Crystal; Symmetry; Case; Functional; Remark; Result
Ni (nickel); No. 225; in shear on (111) along [-1-12], other stresses relaxed; DFT-PBEsol; -; "strain normal to the plane (at 1.4% shear strain) 0.0 %; strain normal to the plane (at 3.5% shear strain) 0.1 %; strain normal to the plane (at 7% shear strain) 0.4 %; strain normal to the plane (at 10.5% shear strain) 1.0 %; strain normal to the plane (at 14% shear strain) 1.7 %"
NiAl (nickel monoaluminide); No. 221; in shear on (110) along [1-10], other stresses relaxed; DFT (r2SCAN); -; "strain normal to the plane (at 42% shear strain) 5.8 %; strain normal to the plane (at 45.5% shear strain) 7.1 %"
BaF₂ (barium difluoride); No. 225; fluorite-type structure, in shear on (001) along [110], other stresses relaxed; DFT (r2SCAN); -; "strain normal to the plane (at 1.4% shear strain) 0.0 %; strain normal to the plane (at 3.5% shear strain) 0.0 %; strain normal to the plane (at 7% shear strain) 0.1 %; strain normal to the plane (at 10.5% shear strain) 0.2 %; strain normal to the plane (at 14% shear strain) 0.4 %; strain normal to the plane (at 17.5% shear strain) 0.7 %"
SnO2; P42/mnm; rutile-type structure, in shear on (110) along [001], other stresses relaxed; DFT (r2SCAN); -; "strain normal to the plane (at 1.4% shear strain) 0.0 %; strain normal to the plane (at 3.5% shear strain) 0.1 %; strain normal to the plane (at 7% shear strain) 0.2 %; strain normal to the plane (at 10.5% shear strain) 0.5 %; strain normal to the plane (at 14% shear strain) 0.9 %; strain normal to the plane (at 17.5% shear strain) 1.4 %"
InP; P63mc; wurtzite structure, in shear on (10-10) along [-12-10], other stresses relaxed; DFT (r2SCAN); -; "strain normal to the plane (at 21% shear strain) 2.7 %; strain normal to the plane (at 24.5% shear strain) 3.3 %; strain normal to the plane (at 28% shear strain) 3.8 %; strain normal to the plane (at 31.5% shear strain) 4.3 %; strain normal to the plane (at 35% shear strain) 4.5 %"
LiTaO₃ (lithium metatantalate); No. 161; LiNbO3-type structure, in biaxial tension in (0001), equal strains in the plane, free along its normal; DFT (r2SCAN); "the structure may change to another form before the highest stress; past the first instability in r2SCAN"; "strain normal to the plane (at 23% biaxial strain) -7.6 %; strain normal to the plane (at 23.5% biaxial strain) -8.0 %; strain normal to the plane (at 24% biaxial strain) -8.7 %"
CoAl (cobalt monoaluminide); No. 221; in shear on (001) along [100], other stresses relaxed; DFT (r2SCAN); run without spin, though a magnetic state lies lower at the highest stress; "strain normal to the plane (at 1.4% shear strain) 0.0 %; strain normal to the plane (at 3.5% shear strain) 0.1 %; strain normal to the plane (at 7% shear strain) 0.3 %; strain normal to the plane (at 10.5% shear strain) 0.7 %; strain normal to the plane (at 14% shear strain) 1.3 %; strain normal to the plane (at 17.5% shear strain) 2.2 %"
NbN (niobium mononitride); No. 225; in shear on (001) along [100], other stresses relaxed; DFT (r2SCAN); in r2SCAN the structure is unstable, or nearly so, even before it's strained; "strain normal to the plane (at 11.4% shear strain) 0.1 %; strain normal to the plane (at 11.8% shear strain) 0.1 %; strain normal to the plane (at 12.2% shear strain) 0.1 %; strain normal to the plane (at 14% shear strain) 0.1 %"